Computed values

Within r²SCAN-D4//ωB97X-D3(BJ), the gas-phase DI process e⁻ + TaCl₂(OH) → 2e⁻ + TaCl₂⁺ + OH (remark: not checked against measurements; a ground state's spin is unsure) is found to have a thermochemical threshold energy at 0 K of 13.08 eV.
Within rev-vdW-DF2, adsorbed CH₃C(O)CHC(CH₂)O on Rh(111) with preadsorbed I at 2.5 atoms/nm² (surface cell area 1.57 nm²) (remark: this method missed its lab check on clean surfaces) is found to have a formation energy (against CH4(g), H2O(g) and H2(g)) of 4.39 eV.
The reaction HfCp(OMe)3 → Hf(C5H5)(OMe)2* + OMe* (HfCp(OMe)3 = (cyclopentadienyl)trimethoxohafnium) at a full inhibitor layer of acetic acid (bound by AcOH → C2H3O2* + ½ H2; 7.6 per nm²) on clean ruthenium (0001) surface (1.57 nm² supercell) was studied in optB88-vdW//r²SCAN+rVV10 (remark: not checked against measurements; from a constrained structure, not a true saddle; the inhibitors move aside, over an unknown barrier), where its transition-state energy (relative to the separated reactants) equals 3.71 eV, its activation barrier (from the adsorbed state) equals 4.40 eV and its shift of the transition-state energy by the inhibitor (inhibited less uninhibited surface, each at its best site) equals 5.63 eV.
Within optB88-vdW//rev-vdW-DF2, SiO adsorbate on Ni-terminated δ-Ni₂Si(100) (lattice axes b < a < c) (remark: the same calculation in rev-vdW-DF2 missed its lab check) is found to have an adsorption energy (negative if bound) of -2.33 eV and a formation energy (against H2O(g), SiH4(g) and H2(g)) of -1.10 eV.
A Zn atom (bonded to 3 O; to 4 O without the defect; 3.08 Å from the defect) at interstitial H (charge +1; as a hydroxyl; nearest metals Ga at 2.5 Å, In at 2.7 Å, In at 2.7 Å, In at 2.8 Å and Zn at 3.1 Å) in low-density a-InGaZnO₄ (ρ = 5.53 g/cm³) was studied in r2SCAN meta-GGA (remark: not checked against measurements; a learned potential made the glass; without the cell's charged background, about 0.2 eV higher per unit of positive charge; with the core hole its sign may differ), where its initial-state Zn 1s binding-energy shift (relative to its element's mean in the defect-free film) equals 0.78 eV and its initial-state Zn 1s binding-energy shift (relative to the same atom without the defect) equals 0.23 eV.
Within B2GP-PLYP-D3(BJ)//ωB97X-D3(BJ), the gas-phase DI process e⁻ + WCl₄(OH) → 2e⁻ + WCl₄⁺ + OH (remark: not checked against measurements) is found to have a thermochemical threshold energy at 0 K of 11.58 eV.
The reaction [C5H15N2Si]* + Ru(tmm)(CO)3 → [C5H15N2Si]Ru(tmm)(CO)2* + CO (Ru(tmm)(CO)3 = tricarbonyl(trimethylenemethane)ruthenium) at a full inhibitor layer of tris(dimethylamino)(methyl)silane (bound by SiMe(NMe2)3 + H* → SiC5H15N2* + C2H7N; 0.7 per nm²) on methyl-functionalized amorphous SiO₂ (model of SiOCH) with 2.8 Si-CH₃/nm² and 1.4 OH/nm² (1.45 nm² supercell) was studied in r²SCAN+rVV10 (remark: an unconfirmed saddle; one patch of a glass that a learned potential made; the slab may have a lower form), where its reacting Ru-N distance at the transition state equals 2.95 Å and its reacting Ru-C distance at the transition state equals 2.73 Å.
wurtzite GaN with Yb on 4.17% of the cation sites (stress-free, one quasi-random Ga46Yb2N48 cell) was studied in r2SCAN meta-GGA (remark: not checked against measurements), where its electromechanical coupling kt² equals 1.9 %.
A Cl atom (bonded to Ti; one of 2 alike) of gaseous dichlorobis(cyclopentadienyl)titanium (TiCp2Cl2) (one molecule in free space) was studied in r²SCAN+rVV10, where its bond length Cl-Ti equals 2.32 Å.
B migration by the interstitial mechanism in TiAl [P4/mmm] was studied in r2SCAN meta-GGA (remark: not checked against measurements; run without spin, though r2SCAN would give the crystal moments), where its migration barrier for diffusion in three dimensions (without zero-point energy) equals 2.24 eV and its migration barrier for diffusion in three dimensions (with zero-point energy) equals 2.20 eV.
Within PBE0-D3(BJ) on r²SCAN+rVV10 geometries, the reaction Na-O + H2O → Na-OH + H-O of one molecule with one Na-O bond in glassy Na₂Si₂O₅ (lowest identified by screening such bonds) (remark: barely checked against measurements; a learned potential made the glass; probably about 0.2 eV too low, to judge by coupled cluster on molecules; the search is unsure in glasses with a metal; not counting bonds whose product is barely a minimum; includes a lasting rearrangement of the glass) is found to have a transition-state energy (relative to the free gas and the empty glass) of -0.63 eV.
Within r²SCAN+rVV10, a freestanding anatase (I41/amd) TiO₂ (001) slab with 6 cation layers (2×2 supercell, 1 H₂O adsorbed on each surface per 57 Å² cell) (remark: not checked against measurements) is found to have a change from the bulk in the spacing between cation layers 1 and 2 (counted from the surface, mean of both faces) of -0.9 %, a change from the bulk in the spacing between cation layers 2 and 3 (counted from the surface, mean of both faces) of 0.2 % and a change from the bulk in the spacing between cation layers 3 and 4 (counted from the surface, mean of both faces) of 0.0 %.